Calculated properties

[r2SCAN] NaGdOs3Si3 (#129): formation energy per atom = -0.4 eV/atom
[HSE06] BaLa6O4(PO4)4 (#2): formation energy per atom = -3.2 eV/atom
[r2SCAN+rVV10] Zn5In4As4Te5 (Cmc21): formation energy per atom = -0.4 eV/atom
[HSE06] MgZnGaBr7 (#9): formation energy per atom = -1.2 eV/atom
[r2SCAN] MoReSi4 (#123): formation energy per atom = -0.3 eV/atom
[r2SCAN+rVV10] BaZn3S4 (#152): formation energy per atom = -1.3 eV/atom
[r2SCAN+rVV10] Sc28InAs24Te8 (#164), treated as non-magnetic: formation energy per atom = -1.5 eV/atom
[r2SCAN] La2YThN4 (#166): formation energy per atom = -1.7 eV/atom
[r2SCAN] Mg2Rh2Al (#139): formation energy per atom = -0.7 eV/atom
[r2SCAN] Zn3In2O6 (#11): formation energy per atom = -1.7 eV/atom
[r2SCAN+rVV10] BeGaAsTe (#25): formation energy per atom = -0.4 eV/atom
[r2SCANh] BeTiN2 (#156): formation energy per atom = -1.5 eV/atom